{"formula": "Zr7N8", "sg": "P-1, no. 2", "case": "(-2 1 2) slab", "xc": "r2SCAN", "remark": "on (−212), with the saddle 0.83 eV below the gas", "E_a(H2O(g) dissociative adsorption, r2SCAN) [eV]": 0.00}
{"formula": "AgNb15B16", "sg": "Cmm2, no. 35", "xc": "r2SCAN", "modulus of rigidity [GPa]": 187, "elastic modulus (E) [GPa]": 452}
{"formula": "PdHg8As15", "sg": "P1", "xc": "r2SCAN+rVV10", "modulus of rigidity [GPa]": 9, "elastic modulus (E) [GPa]": 25}
{"formula": "ZnCdSi2P4", "sg": "I-4, no. 82", "case": "sodium interstitial", "xc": "a hydrogen-like model (on r2SCAN's band mass)", "remark": "a hydrogen-like estimate", "donor depth below E_c [eV]": 0.04, "trap depth of the deepest defect level, relative to the nearest band edge [eV]": 0.04}
{"formula": "MgLa2BaO5", "sg": "Immm, no. 71", "xc": "HSE06", "calculated E_gap [eV]": 4.02}
{"formula": "Pd2CaSi", "sg": "Pnma, no. 62", "case": "(2 1 1) slab", "xc": "r2SCAN", "vacuum work function [eV]": 3.77}
{"formula": "Al4PdNi15", "sg": "P4/mmm, no. 123", "xc": "r2SCAN", "magnetic moment [μB per atom]": 0.31}
{"formula": "Mg3In", "sg": "R-3m", "xc": "r2SCAN", "modulus of rigidity [GPa]": 20, "elastic modulus (E) [GPa]": 53}
{"formula": "SnCdAg2Te4", "sg": "I-42m, no. 121", "xc": "r2SCAN+rVV10", "ρ [g/cm3]": 5.95, "decomposition energy (negative if stable) [meV atom⁻¹]": 24, "E_coh [eV per atom]": 2.84}
{"formula": "SrLiSb", "sg": "Pnma, no. 62", "case": "temperature: 300, doping: 20", "xc": "scattering in proportion to the density of states in r2SCAN with spin-orbit coupling", "Seebeck coefficient at room temperature and an electron concentration of 10²⁰ cm⁻³ with a scattering rate proportional to the density of states [μV/K]": -34, "p-type Seebeck coefficient S (10²⁰ cm⁻³, 300 K, DOS-proportional scattering) [μV/K]": 29}
{"formula": "AlCdSbSe", "sg": "R3m, no. 160", "case": "substitutional cobalt impurity at the aluminum site", "xc": "the study of a defect in HSE06 (with r2SCAN's lattice and size correction)", "defect acceptor ionization energy E_A − E_V calculated with HSE06 [eV]": 0.41, "HSE06-calculated depth ΔE of the deepest defect level from the closer of E_c and E_v [eV]": 0.41}
{"formula": "NbTiC2", "sg": "R-3m, no. 166", "case": "neutral vacancy on the carbon sublattice", "xc": "r2SCAN with the RPA's correction", "RPA-corrected vacancy formation energy of the most electronegative element [eV]": 0.56}
{"formula": "MnMoV4", "sg": "P4/mmm, no. 123", "case": "(1 1 0) slab", "xc": "r2SCAN", "adsorption energy of the undissociated H2O molecule with the r²SCAN meta-GGA [eV]": -0.77}
{"formula": "NpMg3N4", "sg": "P2/c, no. 13", "xc": "r2SCAN", "formation energy [eV per atom]": -1.19}
{"formula": "ZnSn2O5", "sg": "Cmcm", "case": "Cu on Zn's site", "xc": "r2SCAN, against HSE06's band edges", "donor depth below E_c [eV]": 1.73, "trap depth of the deepest defect level, relative to the nearest band edge [eV]": 1.01}
{"formula": "InBa3N", "sg": "C2/m, no. 12", "xc": "r2SCANh", "calculated E_gap [eV]": 0.00}